DFT results

compound, space group, case, experimental value, functional, remark, result
Ti2FeNi13Zn8Ga2Al4, "Amm2, No. 38", -, -, r²SCAN, -, bulk modulus B 160 GPa
Rb3AuO, Pnma, -, -, r²SCAN, -, total magnetic moment per atom 0.0 Bohr magnetons per atom
Zr3NbMoMnGe3, "Immm, No. 71", "element: Mn, temperature: 1400, vacancies: 4", -, "PET-OMat, by classical dynamics", an upper limit, "base-10 logarithm of the manganese tracer diffusivity D* (or its upper bound) at 1400 K and 4% vacancies on the Mn sublattice, by MD using a universal MLIP -7.79 cm²/s"
RaHfN2, "R-3m, No. 166", -, -, r2SCAN+rVV10, -, crystallographic density Dx 11.09 g/cm3; formation energy ΔEcp relative to the most competing phases 278 meV atom⁻¹; cohesion energy 5.74 eV/atom
Li4P2Se6, "C2/m, No. 12", -, -, r2SCAN+rVV10, -, formation energy from the elements -0.8 eV/atom
CsTi9Nb6N18, "P-31m, No. 162", -, -, r²SCAN, -, crystallographic density Dx 5.41 g/cm3; formation energy ΔEcp relative to the most competing phases 115 meV atom⁻¹; cohesion energy 6.40 eV/atom; DOS at the Fermi level 0.32 per eV per atom
(0001) ZrTa2Al2C2 surface, "R-3m, No. 166", slab: large, -, "BEEF-vdW, on RPBE's structures", -, BEEF-vdW adsorption energy of CO -1.55 eV
Zn16ReP7N24, "Pm, No. 6", -, -, r2SCANh, -, total magnetic moment per atom 0.0 Bohr magnetons per atom
tungsten mononitride, "P6_3/mmc, No. 194", -, -, r²SCAN, -, total magnetic moment per atom 0.0 Bohr magnetons per atom
AcCuSb2, "I4/mmm, No. 139", -, -, r2SCAN+rVV10, -, mean atomic volume 27 Å^3/atom
Bi2SF4, "Cm, No. 8", -, -, r2SCAN+D4, -, crystallographic density Dx 7.20 g/cm3; formation energy ΔEcp relative to the most competing phases 106 meV atom⁻¹
Lu2Hf3, "P2/m, No. 10", -, -, r²SCAN, -, mean atomic volume 25 Å^3/atom
Cd2SiS4, "I-42m, No. 121", -, -, HSE06, -, calculated smallest direct gap 3.71 eV
germanium nitride, "I-43d, No. 220", -, -, HSE06, -, calculated smallest direct gap 3.39 eV
germanium selenide, "R-3m, No. 166", -, "GeSe (orthorhombic distorted rocksalt, Pnma): band gap = 1.1 eV", HSE06, -, calculated energy band gap 0.7 eV
Ag3Zn8AuSc4O16, "P-3m1, No. 164", -, -, r²SCAN, -, splitting between the top two valence bands at the VBM 0.11 eV; smallest energy separation to the next band among states near the valence band maximum 0.05 eV; energy separation between the VBM and the opposite-spin valence band edge 0.00 eV
Y7Al8ThO24, "Pm, No. 6", -, -, r²SCAN, -, total magnetic moment per atom 0.0 Bohr magnetons per atom
(001) BBO surface, "C2/c, No. 15", -, -, r2SCAN+rVV10, -, surface energy 0.4 J/m^2
Pb2Sc8N7, "P6_3/mmc, No. 194", -, -, r2SCAN+rVV10, -, crystallographic density Dx 6.06 g/cm3; formation energy ΔEcp relative to the most competing phases 96 meV atom⁻¹; cohesion energy 6.15 eV/atom; DOS at the Fermi level 0.29 per eV per atom
LiMg2AlTe4, "I-42m, No. 121", -, -, G0W0@r2SCAN (with r2SCAN's spin-orbit coupling added), -, calculated spin-orbit-corrected G0W0 minimum direct gap 3.88 eV; calculated difference between the direct and fundamental band gaps (G0W0+SOC) 0.00 eV
La4Ga4H, "Cm, No. 8", -, -, r²SCAN, -, total magnetic moment per atom 0.0 Bohr magnetons per atom
SrMg2Cl6, "P-31m, No. 162", -, -, r²SCAN, -, bulk modulus B 37 GPa
MgRh3Be, Pm-3m, -, -, r2SCAN+rVV10, -, formation energy from the elements -0.1 eV/atom
(0001) Fe2Ga3 surface, "P-3m1, No. 164", -, -, r²SCAN, -, workfunction 4.5 eV
LaAgBi10Ta4O28, "P1, No. 1", -, -, r²SCAN, -, bulk modulus B 103 GPa
Mg3Ni3Al2, R-3m, "(02-21) surface, no spin", -, r²SCAN, -, surface energy 1.5 J/m^2
WNi9Zn2, "I4/mmm, No. 139", -, -, r²SCAN, -, modulus of rigidity 87 GPa; Young modulus 229 GPa
Cd11Si4O18F2, "P4mm, No. 99", -, -, "the study of doping limits (r2SCAN, against HSE06's band edges)", -, n-type doping limit (E_CBM − EF) -0.49 eV
PtSb2(PO4)2(P2O7)2, "R-3, No. 148", -, -, r2SCAN+rVV10, -, mean atomic volume 13 Å^3/atom
SrY2Te4, "R-3m, No. 166", -, -, r2SCAN+rVV10, -, mean atomic volume 35 Å^3/atom
LaTaNi2Si2, "P-3m1, No. 164", -, -, r²SCAN, -, crystallographic density Dx 8.03 g/cm3; formation energy ΔEcp relative to the most competing phases 39 meV atom⁻¹; cohesion energy 5.79 eV/atom; DOS at the Fermi level 0.68 per eV per atom
MgGeTe2, "R-3m, No. 166", -, -, r2SCAN+rVV10, -, formation energy from the elements -0.5 eV/atom